Relaxed structures from a DFT study of Sb on P's site at the In core of the 30° Shockley partial in InP (F-43m)

They can include metastable forms and reference structures, such as a clean host or a free molecule. Learned potentials proposed many of the starting structures, and made any amorphous part.

The defect in the dipole's cell (In288P287Sb, charge +2), relaxed in r2SCAN:
576
Lattice="22.3452 -20.4671 0.9988 21.172 20.4671 -0.9253 0 0 16.707" pbc="T T T"
P 13.007 9.774 -0.399
P 27.51 9.788 -0.253
In 15.431 10.625 -0.278
In 29.907 10.645 -0.344
P 15.469 13.195 -0.26
In 17.966 3.837 -0.151
P 17.894 6.389 -0.225
P 25.14 6.378 -0.188
In 20.31 7.229 -0.187
In 27.537 7.238 -0.24
P 20.283 9.785 -0.208
In 22.695 10.632 -0.201
P 22.699 13.188 -0.167
In 17.895 14.045 -0.179
In 25.104 14.04 -0.2
P 22.806 2.969 -0.1
In 25.203 3.825 -0.116
P 17.973 16.607 -0.092
P 25.132 16.594 -0.12
In 20.398 17.472 -0.068
In 15.86 0.442 0.037
In 22.941 0.417 0.033
P 13.522 -0.479 0.14
In 13.547 -3.032 0.292
In 27.97 -2.992 0.259
P 30.495 -7.283 0.4
Sb 33.004 -3.742 0.36
In 11.175 -6.562 0.481
In 32.947 -6.528 0.502
P 11.226 -4.048 0.492
P 8.738 -7.283 0.617
In 6.349 -3.004 0.735
In 35.624 -2.868 0.869
P 6.391 -0.442 0.866
In 4.059 0.47 0.984
P 42.943 -0.434 1.079
In 40.551 0.435 1.138
P 35.639 -0.333 1.237
P 4.406 3.003 1.239
In 6.86 3.828 1.303
P 6.918 6.383 1.421
In 35.927 3.908 1.512
P 9.974 -0.636 1.63
P 35.971 6.451 1.553
In 9.358 7.19 1.621
P 11.892 2.919 1.718
P 33.525 3.125 1.7
In 31.135 7.309 1.72
P 31.129 9.847 1.733
In 11.803 10.622 1.688
In 14.302 3.82 1.846
P 14.245 6.376 1.768
P 28.756 6.402 1.84
P 16.653 9.786 1.82
In 26.307 10.636 1.843
In 28.804 3.85 1.923
P 21.523 6.379 1.908
In 16.667 7.226 1.853
In 23.931 7.229 1.901
P 23.902 9.784 1.885
In 19.073 10.633 1.878
P 19.094 13.193 1.911
P 26.304 13.189 1.874
In 21.509 14.047 1.93
P 19.183 2.978 1.959
P 26.419 2.972 1.975
In 21.592 3.825 1.979
P 21.572 16.605 2.018
In 23.983 17.472 1.993
P 24.162 -0.443 2.129
P 31.239 -0.42 2.057
In 12.244 0.409 2.143
In 19.35 0.429 2.14
In 26.55 0.421 2.115
In 21.939 -16.614 2.238
P 16.95 -0.425 2.187
P 19.525 -17.476 2.281
P 22.003 -14.058 2.329
In 24.421 -13.211 2.338
In 21.99 -6.391 2.341
P 21.917 -3.837 2.266
In 17.101 -2.976 2.3
In 24.325 -2.995 2.279
In 33.506 0.657 2.341
In 17.205 -13.177 2.392
P 24.438 -10.652 2.372
P 17.201 -10.628 2.422
In 19.611 -9.786 2.373
In 26.859 -9.815 2.42
P 26.848 -7.253 2.39
P 19.579 -7.233 2.357
In 14.752 -6.395 2.446
P 14.707 -3.842 2.407
P 29.18 -3.846 2.393
In 29.27 -6.41 2.471
In 9.961 -3.099 2.474
In 31.56 -2.919 2.544
P 31.724 -10.702 2.567
In 12.373 -9.804 2.566
P 12.356 -7.259 2.607
P 34.177 -7.274 2.64
In 7.532 -6.433 2.713
In 36.604 -6.419 2.818
P 7.559 -3.883 2.773
In 7.821 0.429 2.799
P 36.717 -3.851 2.949
In 39.151 -3.008 3.026
P 2.971 -0.436 3.089
In 0.586 0.441 3.139
P 39.374 -0.452 3.218
In 37.001 0.417 3.314
P 8.133 2.927 3.376
P 37.108 2.987 3.559
In 10.592 3.717 3.746
P 10.584 6.3 3.732
In 34.775 7.289 3.658
In 32.378 4.001 3.817
P 32.349 6.524 3.8
In 13.004 7.19 3.843
P 13.015 9.761 3.791
In 29.921 10.67 3.834
In 27.546 7.251 3.93
P 27.522 9.803 3.922
In 15.435 10.624 3.902
P 15.463 13.19 3.92
P 15.526 2.969 3.972
P 30.031 3.001 3.996
In 17.95 3.819 4.03
P 17.887 6.377 3.953
P 25.148 6.385 3.988
In 20.304 7.226 3.99
P 20.285 9.785 3.969
In 22.697 10.638 3.975
P 22.714 13.198 4.009
In 17.889 14.033 4.004
In 25.123 14.059 3.976
P 22.814 2.973 4.076
In 25.21 3.831 4.056
P 17.975 16.592 4.112
P 25.19 16.619 4.056
In 20.39 17.464 4.122
P 20.583 -0.434 4.218
P 27.735 -0.445 4.232
In 15.661 0.426 4.237
In 22.973 0.423 4.212
In 30.108 0.435 4.181
P 23.131 -17.47 4.322
In 25.554 -16.61 4.333
In 18.332 -16.606 4.382
P 25.628 -14.054 4.43
In 20.804 -13.198 4.423
P 23.202 -7.241 4.438
In 18.377 -6.388 4.448
P 18.315 -3.836 4.381
P 25.533 -3.848 4.394
In 20.714 -2.985 4.351
In 27.939 -2.996 4.447
P 13.222 -0.433 4.368
P 18.394 -14.05 4.465
In 28.054 -13.212 4.499
P 20.811 -10.641 4.459
P 28.088 -10.649 4.518
In 16.004 -9.786 4.522
In 23.226 -9.797 4.456
P 15.974 -7.239 4.516
In 25.62 -6.405 4.467
In 13.474 -2.982 4.473
P 13.603 -10.642 4.618
In 30.517 -9.809 4.632
P 30.529 -7.23 4.574
P 32.987 -3.733 4.594
In 11.112 -6.349 4.668
In 32.945 -6.329 4.67
P 11.057 -3.761 4.685
P 8.732 -7.249 4.795
In 6.435 -2.997 4.903
In 35.462 -2.971 5.01
P 6.731 -0.438 4.993
In 4.287 0.431 5.13
In 33.602 0.66 5.15
P 42.899 -0.443 5.276
In 40.523 0.438 5.339
P 35.852 -0.462 5.436
P 4.443 2.985 5.405
In 6.883 3.816 5.46
P 6.932 6.379 5.583
In 35.962 3.924 5.659
P 35.983 6.463 5.731
In 9.364 7.199 5.788
In 11.795 10.659 5.844
P 11.841 2.884 5.925
P 33.579 3.111 5.872
In 31.134 7.313 5.901
P 31.129 9.85 5.914
In 14.274 3.787 6.037
P 14.234 6.35 5.952
P 28.754 6.411 6.016
In 16.658 7.213 6.03
P 16.652 9.776 5.999
In 26.304 10.633 6.016
P 19.187 2.978 6.131
In 28.802 3.86 6.055
P 21.524 6.381 6.082
In 23.93 7.23 6.072
P 23.9 9.783 6.059
In 19.072 10.625 6.056
P 19.097 13.186 6.09
P 26.298 13.184 6.055
In 21.512 14.045 6.104
P 31.49 -0.368 6.246
P 26.419 2.979 6.152
In 21.594 3.827 6.15
P 21.583 16.604 6.193
In 23.991 17.483 6.156
P 16.968 -0.435 6.284
P 24.161 -0.438 6.326
In 19.359 0.429 6.276
In 26.548 0.428 6.305
In 21.935 -16.606 6.417
P 19.523 -17.473 6.456
P 22.004 -14.051 6.505
In 24.42 -13.194 6.515
P 24.446 -10.637 6.547
P 19.58 -7.229 6.542
In 21.991 -6.389 6.523
P 14.707 -3.851 6.532
P 21.914 -3.834 6.457
P 29.251 -3.816 6.538
In 17.097 -2.985 6.454
In 24.32 -2.99 6.467
In 17.217 -13.171 6.565
P 17.205 -10.623 6.607
In 19.615 -9.782 6.554
In 26.869 -9.798 6.597
P 26.863 -7.234 6.565
In 14.757 -6.403 6.602
In 29.285 -6.384 6.639
In 31.667 -2.911 6.595
In 12.103 0.402 6.564
P 31.728 -10.691 6.739
In 12.373 -9.808 6.695
P 12.358 -7.265 6.694
P 34.164 -7.228 6.781
In 7.527 -6.446 6.905
In 9.927 -3.097 6.914
In 36.601 -6.424 7.005
P 7.529 -3.901 6.994
P 36.668 -3.859 7.099
In 39.11 -3.005 7.193
P 3 -0.422 7.187
In 7.68 0.448 7.225
In 0.606 0.442 7.274
P 39.36 -0.451 7.435
In 37.003 0.468 7.502
P 8.09 2.966 7.576
P 9.931 -0.626 7.739
P 37.123 3.015 7.728
In 34.769 7.314 7.822
In 10.561 3.741 7.941
In 32.354 3.95 7.932
P 10.575 6.32 7.908
P 32.36 6.484 7.969
In 12.997 7.208 8.013
P 13.008 9.783 7.95
In 29.907 10.648 8.016
P 15.557 2.971 8.144
P 17.895 6.388 8.129
In 27.534 7.247 8.103
P 20.286 9.783 8.146
P 27.509 9.794 8.1
In 15.435 10.625 8.079
P 15.467 13.192 8.101
P 30.008 3.018 8.156
In 17.965 3.837 8.202
In 25.199 3.832 8.226
P 25.137 6.384 8.165
In 20.311 7.229 8.165
In 22.697 10.632 8.151
P 22.702 13.187 8.187
In 17.893 14.039 8.179
In 25.106 14.04 8.153
P 25.138 16.594 8.234
In 30.18 0.474 8.269
P 22.802 2.974 8.253
P 17.967 16.602 8.273
In 20.395 17.471 8.293
P 20.535 -0.427 8.401
P 27.809 -0.434 8.387
In 15.859 0.44 8.39
In 22.936 0.423 8.391
P 23.139 -17.47 8.493
In 25.565 -16.611 8.494
In 20.689 -2.978 8.527
P 13.521 -0.479 8.493
In 18.359 -16.599 8.562
P 25.632 -14.054 8.596
P 18.401 -14.046 8.642
In 20.812 -13.193 8.602
P 20.821 -10.637 8.636
In 23.236 -9.791 8.635
P 23.215 -7.234 8.614
In 18.362 -6.382 8.627
In 25.632 -6.393 8.641
P 18.287 -3.828 8.56
P 25.572 -3.833 8.56
In 13.547 -3.032 8.646
In 27.989 -2.989 8.594
In 28.062 -13.223 8.667
P 28.09 -10.656 8.692
In 15.988 -9.778 8.697
P 15.954 -7.227 8.697
P 30.525 -7.233 8.748
P 32.974 -3.758 8.718
P 13.575 -10.608 8.794
In 30.516 -9.812 8.808
In 11.175 -6.56 8.835
In 32.946 -6.353 8.842
P 11.225 -4.047 8.846
P 8.738 -7.28 8.974
In 6.353 -3.003 9.088
In 35.421 -3.018 9.169
P 6.393 -0.441 9.222
In 4.062 0.473 9.342
P 35.716 -0.451 9.539
P 42.949 -0.435 9.454
In 40.561 0.435 9.522
P 4.408 3.006 9.594
In 6.862 3.833 9.656
In 35.99 3.941 9.825
P 6.921 6.389 9.774
In 33.547 0.682 9.93
P 35.977 6.471 9.894
P 9.975 -0.636 9.982
P 33.567 3.163 10.046
In 9.361 7.198 9.972
In 11.796 10.653 10.02
P 11.892 2.919 10.07
P 14.248 6.373 10.114
In 31.142 7.295 10.067
P 31.132 9.835 10.09
In 14.303 3.818 10.198
In 28.782 3.874 10.225
P 28.753 6.418 10.187
In 16.669 7.226 10.207
P 16.656 9.786 10.176
P 23.901 9.786 10.239
In 19.076 10.629 10.232
In 26.305 10.638 10.197
P 26.304 13.191 10.228
P 19.18 2.978 10.312
P 26.411 2.978 10.319
In 21.587 3.828 10.331
P 21.521 6.381 10.263
In 23.927 7.233 10.253
P 19.098 13.188 10.265
In 21.512 14.044 10.284
In 23.99 17.472 10.345
P 31.38 -0.425 10.438
In 26.568 0.428 10.448
P 21.581 16.602 10.367
P 16.945 -0.426 10.541
P 24.177 -0.436 10.476
In 12.244 0.409 10.496
In 19.342 0.43 10.493
P 19.534 -17.474 10.639
In 21.949 -16.609 10.595
P 21.917 -3.833 10.616
In 24.322 -2.989 10.622
P 22.008 -14.053 10.683
In 17.219 -13.169 10.737
In 24.427 -13.204 10.691
P 24.447 -10.644 10.724
In 19.615 -9.782 10.724
P 19.582 -7.23 10.71
P 26.86 -7.239 10.742
In 21.993 -6.387 10.693
P 29.241 -3.824 10.714
In 17.098 -2.977 10.654
In 31.673 -2.99 10.743
P 17.203 -10.623 10.773
In 26.869 -9.804 10.772
In 14.751 -6.397 10.798
In 29.281 -6.396 10.816
P 14.705 -3.843 10.761
In 9.963 -3.099 10.829
P 31.726 -10.691 10.917
In 12.373 -9.805 10.916
P 12.355 -7.261 10.96
P 34.163 -7.231 10.959
In 7.532 -6.431 11.069
P 7.561 -3.882 11.128
In 36.597 -6.417 11.179
In 7.825 0.43 11.152
P 36.649 -3.841 11.271
In 39.099 -3.009 11.358
P 2.974 -0.436 11.448
In 0.591 0.442 11.505
P 39.296 -0.444 11.579
In 36.939 0.484 11.656
P 8.135 2.928 11.728
P 37.105 3.025 11.907
In 34.779 7.285 12.007
In 10.593 3.718 12.098
P 10.584 6.301 12.081
P 32.36 6.482 12.147
P 13.017 9.76 12.114
In 32.321 3.957 12.154
In 13.005 7.19 12.184
In 29.921 10.667 12.185
P 15.526 2.969 12.325
P 29.978 3.033 12.328
P 17.887 6.376 12.308
P 25.144 6.388 12.34
In 20.303 7.226 12.346
In 27.539 7.255 12.281
P 20.285 9.783 12.324
P 27.52 9.805 12.276
In 15.433 10.63 12.254
In 22.697 10.637 12.331
P 15.459 13.2 12.277
In 25.124 14.057 12.33
P 22.808 2.974 12.425
In 17.95 3.819 12.385
In 25.201 3.836 12.401
P 22.716 13.196 12.364
In 17.888 14.037 12.351
P 17.972 16.599 12.428
P 25.194 16.617 12.409
In 30.11 0.505 12.48
In 20.39 17.466 12.459
P 20.579 -0.435 12.566
P 27.765 -0.444 12.559
In 15.659 0.425 12.592
In 22.967 0.424 12.552
P 23.133 -17.47 12.681
In 18.354 -16.597 12.736
In 25.557 -16.609 12.689
P 18.314 -3.838 12.734
P 25.539 -3.843 12.727
In 20.713 -2.986 12.703
P 13.221 -0.434 12.722
P 25.627 -14.053 12.784
P 18.391 -14.044 12.819
In 20.806 -13.194 12.776
P 20.812 -10.639 12.812
In 23.228 -9.795 12.808
P 23.205 -7.238 12.789
In 18.375 -6.39 12.801
In 25.623 -6.403 12.818
In 13.474 -2.983 12.828
In 27.946 -3.002 12.758
In 28.053 -13.214 12.853
P 28.086 -10.651 12.872
In 16.002 -9.79 12.874
P 15.972 -7.242 12.869
P 30.522 -7.237 12.925
P 32.973 -3.764 12.868
P 13.599 -10.648 12.969
In 30.515 -9.817 12.988
In 11.112 -6.352 13.022
In 32.943 -6.364 13.025
P 11.057 -3.764 13.04
P 8.732 -7.252 13.148
In 6.437 -2.997 13.257
P 6.737 -0.438 13.346
In 35.42 -2.999 13.363
In 4.294 0.429 13.483
P 42.868 -0.439 13.624
P 35.691 -0.431 13.731
In 40.486 0.443 13.691
P 4.444 2.982 13.76
In 6.884 3.812 13.813
P 6.93 6.373 13.936
In 35.981 3.943 14.027
P 35.973 6.474 14.091
In 9.363 7.191 14.14
In 33.526 0.686 14.226
P 33.556 3.17 14.244
In 31.136 7.3 14.249
In 11.807 10.621 14.182
P 11.841 2.885 14.278
P 14.231 6.353 14.301
P 16.649 9.778 14.35
P 31.13 9.838 14.259
In 14.274 3.789 14.389
In 28.771 3.869 14.432
P 21.524 6.379 14.438
P 28.749 6.414 14.365
In 16.655 7.214 14.382
In 23.93 7.228 14.43
P 23.9 9.781 14.415
In 19.07 10.628 14.409
In 26.304 10.631 14.373
P 19.095 13.189 14.438
P 26.297 13.182 14.411
P 19.188 2.977 14.486
P 26.4 2.974 14.496
In 21.595 3.826 14.506
In 21.511 14.046 14.455
P 21.579 16.606 14.535
In 23.989 17.481 14.505
P 16.968 -0.435 14.637
P 31.321 -0.386 14.592
In 19.36 0.428 14.628
In 26.533 0.423 14.63
P 24.151 -0.444 14.659
P 19.516 -17.472 14.816
In 21.933 -16.607 14.772
P 21.918 -3.837 14.805
In 17.098 -2.986 14.809
In 24.326 -2.995 14.812
In 31.56 -2.939 14.8
P 21.998 -14.053 14.86
In 17.216 -13.169 14.923
In 24.415 -13.199 14.869
P 24.438 -10.643 14.9
In 19.613 -9.783 14.907
P 19.578 -7.231 14.895
P 26.852 -7.246 14.92
In 21.99 -6.391 14.876
P 14.707 -3.853 14.887
P 29.178 -3.839 14.871
In 12.103 0.402 14.918
P 17.201 -10.623 14.96
In 26.861 -9.809 14.951
P 12.358 -7.27 15.048
In 14.756 -6.405 14.956
In 29.277 -6.411 14.995
P 31.727 -10.701 15.092
In 12.373 -9.814 15.051
P 34.181 -7.277 15.116
In 7.526 -6.447 15.257
P 7.529 -3.902 15.348
In 9.927 -3.098 15.268
In 36.598 -6.403 15.363
P 36.696 -3.827 15.439
In 39.135 -3.004 15.519
P 2.997 -0.424 15.533
In 0.601 0.438 15.614
In 7.682 0.446 15.579
P 39.284 -0.44 15.767
In 36.921 0.49 15.891
P 8.09 2.964 15.93
P 9.932 -0.627 16.094
P 37.102 3.032 16.098
In 34.763 7.308 16.2
In 10.561 3.738 16.295
P 10.574 6.316 16.262
P 32.348 6.49 16.324
In 32.32 3.958 16.37
In 12.998 7.201 16.368
P 15.556 2.973 16.498
P 29.977 3.013 16.51
P 27.729 -0.447 16.727
In 30.083 0.471 16.685
P 23.135 -17.475 16.845
In 25.56 -16.619 16.846
P 20.538 -0.43 16.751
In 18.344 -16.597 16.92
P 25.622 -14.065 16.949
P 18.291 -3.829 16.913
P 25.557 -3.845 16.914
In 20.695 -2.981 16.88
P 18.393 -14.044 16.999
In 20.805 -13.195 16.958
In 28.052 -13.242 17.02
P 28.07 -10.68 17.046
P 20.815 -10.641 16.99
In 23.229 -9.797 16.989
P 23.207 -7.241 16.968
In 18.362 -6.383 16.981
In 25.623 -6.403 16.998
In 15.986 -9.78 17.055
P 15.953 -7.229 17.051
P 13.573 -10.612 17.151
In 30.494 -9.851 17.163
